Computed values

Within rev-vdW-DF2, atomic I on the Si-terminated C54-TiSi2(111) surface precovered with 8.8 Si atoms/nm² (1.36 nm² of surface per periodic cell) is found to have a d(I_ads–Si_surf), shortest of 2.49 Å.